DFT results

Q: What does r²SCAN+rVV10 give for the (10-10) surface of Mg4CdTe5 (P3m1) (ending in Mg3Cd2Te5 over Mg5Te5, from the bulk band edges)?
A: The EA is 3.73 eV.

Task: estimate the r²SCAN+rVV10 with HSE06 band edges result for La replacing Sr (LaSr) in Ra2SrSe3 (P-3m1, no. 164) (at the allowed chemical potentials that minimize its formation energy).
Answer: midgap formation energy -0.99 eV

Q: What does r²SCAN with HSE06 band edges give for Mg replacing La (MgLa) in SrLa2O4 (Fd-3m, no. 227) (remark: further charges may be stable)?
A: The transition level ε(0/−1) measured from the VBM is 1.15 eV and the transition level ε(0/−1) measured down from the CBM is 4.00 eV.

Q: What does HSE06 give for Pm replacing Zn (PmZn) in ZnAlAsS (R3m, no. 160) (remark: further charges may be stable; 4f levels left out)?
A: The transition level ε(+1/−1) measured from the VBM is 2.23 eV and the transition level ε(+1/−1) measured down from the CBM is 0.04 eV.

Task: estimate the HSE06 result for C replacing O (CO) in BaAl4O7 (Pnma, no. 62) (Wyckoff position 8d at (0.19, 0.53, 0.15)).
Answer: transition level ε(+4/+2) measured from the VBM 2.88 eV, transition level ε(+4/+2) measured down from the CBM 3.15 eV, transition level ε(−1/−2) measured from the VBM 4.12 eV and transition level ε(−1/−2) measured down from the CBM 1.91 eV

Task: estimate the r2SCAN result for the (111) surface plane of LiMgAuSn (F-43m, no. 216) (terminated by a half layer of Li, with Mg beneath).
Answer: WF 3.35 eV

Q: What does r2SCAN give for the (110) surface plane of U2Co2Al (P4/mbm, no. 127) (terminated by a half layer of U2Co2, with Co beneath)?
A: The WF is 3.58 eV.

Q: What does r²SCAN with HSE06 band edges give for a P antisite on the Ga site (PGa) in ordered Ga0.2Al0.8P (Imm2, no. 44)?
A: The unpaired-spin count for q = +2 is 0.00, the unpaired-spin count for q = +1 is 1, the unpaired-spin count for q = 0 is 0.00 and the unpaired-spin count for q = -1 is 1.

Q: What does r²SCAN with HSE06 band edges give for the W interstitial (W_i) in w-aluminum nitride (remark: further charges may be stable)?
A: The transition level ε(+1/0) measured from the VBM is 3.93 eV and the transition level ε(+1/0) measured down from the CBM is 1.67 eV.

Task: estimate the DD-RSH-CAM result for F replacing O (FO) in silver selenite (Ag2SeO3) (P21/c, no. 14) (4e Wyckoff site, (x, y, z) = (0.31, 0.22, 0.81)).
Answer: transition level ε(+1/−1) measured from the VBM 3.29 eV and transition level ε(+1/−1) measured down from the CBM 1.31 eV

Task: estimate the r²SCAN+U result for the (01-12) surface plane of CoRuF6 (R-3, no. 148) (terminated by a half layer of F, with 2 F, CoRu, 2 F, 2 F and 2 F beneath, from the bulk band edges).
Answer: VBM depth below vacuum 7.30 eV

Task: estimate the r2SCAN result for ScHfN2 (P4/mmm, no. 123).
Answer: E_f -2.11 eV atom⁻¹

Task: estimate the r2SCAN result for the (10-11) surface plane of ordered Hf0.75Ti0.25N (R-3m, no. 166) (Hf-terminated, with Hf, N and N beneath and, on the other side, Hf-terminated, with N and N beneath).
Answer: surface energy γ̄ (mean of top and bottom surfaces) 2.77 J m⁻² and average of the principal surface stresses (mean of both faces, tension positive) 0.6 N/m

Task: estimate the HSE06 result for Ta on Hf's site next to Zr on Hf's site in HfO2 (Pca21) (remark: some electrons of Ta_Hf–Zr_Hf(-4) may be the host's own; some electrons of Ta_Hf–Zr_Hf(-5) may be the host's own; Ta_Hf–Zr_Hf(-5) may not be converged).
Answer: transition level ε(−4/−5) measured from the VBM 5.65 eV and transition level ε(−4/−5) measured down from the CBM 0.44 eV

Q: What does r²SCAN with HSE06 band edges give for S replacing Cl (SCl) in Suzuki-type Na6CdCl8 (24e Wyckoff site, (x, y, z) = (0.24, 0, 0))?
A: The unpaired-spin count for q = +3 is 0.00, the unpaired-spin count for q = +2 is 1, the unpaired-spin count for q = +1 is 0.00, the unpaired-spin count for q = 0 is 1 and the unpaired-spin count for q = -1 is 0.00.

Q: What does r²SCAN+rVV10 give for the (0001) surface plane of ordered W0.75Mo0.25Se2 (P-6m2, no. 187) (Se-terminated, with W, Se, Se and Mo beneath and, on the other side, Se-terminated, with W, Se, Se, W, Se, Se and Mo beneath)?
A: The surface energy γ̄ (mean of top and bottom surfaces) is 0.20 J m⁻², the cleavage energy is 24.7 meV Å⁻² and the average of the principal surface stresses (mean of both faces, tension positive) is 0.0 N/m.

Task: estimate the HSE06 result for interstitial F diffusion in rock-salt magnesia (Fm-3m, no. 225) (q=+1) (remark: At the highest saddle the closed shell isn't the lowest electronic state).
Answer: migration energy (E_m) for three-dimensional transport 3.23 eV

Q: What does HSE06 give for the (10-1) surface plane of molybdenum(VI) oxide (MoO3) (Pc, no. 7) (terminated by a half layer of O, with O beneath, from the bulk band edges)?
A: The EA is 5.72 eV.
When MoO3 (Pnma) is measured, the electron affinity is 6.4 eV.

Q: What does r²SCAN with HSE06 band edges give for Fe replacing Si (FeSi) in coesite (silicon dioxide) (8f site at (0.22, 0.41, 0.46))?
A: The unpaired-spin count for q = +1 is 3, the unpaired-spin count for q = 0 is 4, the unpaired-spin count for q = -1 is 5 and the unpaired-spin count for q = -2 is 4.

Task: estimate the r²SCAN+rVV10 result for the (001) surface plane of mercury(II) cyanamide (HgCN2) (P21/c, no. 14) (N-terminated, with N and C beneath).
Answer: average surface stress (f_xx + f_yy)/2 (positive in tension) 0.0 N/m

Task: estimate the r2SCAN result for gadolinium aluminate (GdAlO3) (R-3c, no. 167).
Answer: E_f -3.57 eV atom⁻¹
As measured, GdAlO3 (perovskite, Pnma) has a formation enthalpy of -1785 kJ/mol (298 K).

Q: What does HSE06 give for Sn replacing In (SnIn) in InAlO3 (P63/mmc, no. 194) (remark: further charges may be stable)?
A: The transition level ε(+1/0) measured from the VBM is 4.01 eV and the transition level ε(+1/0) measured down from the CBM is 0.04 eV.

Task: estimate the r2SCAN result for Li5TaO5 (C2/m, no. 12).
Answer: minimum lithium–oxygen bond distance d_min 1.93 angstrom and minimum tantalum–oxygen bond distance d_min 1.98 angstrom

Q: What does r²SCAN+rVV10 with HSE06 band edges give for Si replacing Al (SiAl) in CdAlSbTe (R3m, no. 160) (at the allowed chemical potentials that minimize its formation energy)?
A: The midgap formation energy is 1.05 eV.

Task: estimate the r2SCAN result for the (0001) surface plane of Ba2CdB6O12 (R-3, no. 148) (Ba-terminated, with 3 O beneath).
Answer: occupied surface-state energy relative to the VBM 0.14 eV and average surface stress (f_xx + f_yy)/2 (positive in tension) -0.3 N/m

Task: estimate the r2SCAN result for BaCuSeF (P4/nmm, no. 129).
Answer: E_f -2.25 eV atom⁻¹

Task: estimate the r2SCAN result for the (31-1) surface plane of CaN (C2/m, no. 12) (Ca-terminated, with CaN2 beneath).
Answer: outward shift δz of outer Ca atoms with respect to mid-slab 0.13 angstrom

Task: estimate the r²SCAN+rVV10 result for the (0001) surface of 1T-NbSe2 (P-3m1) (ending in Se over Nb).
Answer: γ_surf 0.21 J m⁻²

Task: estimate the HSE06 result for Ca replacing Ga neighboring Ti replacing Ga (CaGa–TiGa) in monoclinic gallium(III) oxide.
Answer: μ_spin(q = +1) 1 Bohr magnetons and μ_spin(q = 0) 0 Bohr magnetons

Task: estimate the HSE06 result for a missing In atom (VIn) in delafossite silver indium oxide (R-3m, no. 166).
Answer: transition level ε(−2/−3) measured from the VBM 1.08 eV and transition level ε(−2/−3) measured down from the CBM 0.54 eV

Q: What does r2SCAN give for a random alloy of GaAlO3 (R-3c)?
A: The average Ga–O bond length is 1.99 angstrom and the average Al–O bond length is 1.93 angstrom.

Q: What does r²SCAN with HSE06 band edges give for a missing Zn atom (VZn) in AgZn2InS4 (I-42m, no. 121) (remark: further charges may be stable)?
A: The unpaired-spin count for q = +2 is 0.00, the unpaired-spin count for q = 0 is 0.00, the unpaired-spin count for q = -1 is 1 and the unpaired-spin count for q = -2 is 0.00.